DFT results

hexagonal Si [P6_3/mmc], hexagonal-diamond structure, in shear on (0001) along [2-1-10], other stresses relaxed | DFT-r2SCAN | minimum eigenvalue of the acoustic tensor at 24.5% shear strain 4.6 GPa
orthorhombic Mo2C [Pbcn], uniaxial tension along [010] in the ζ-Fe2N-type cell (a < c < b), remaining stress components fully relaxed | DFT-r2SCAN | minimum acoustic wave modulus ρv_min² (10% strain in tension) 89.3 GPa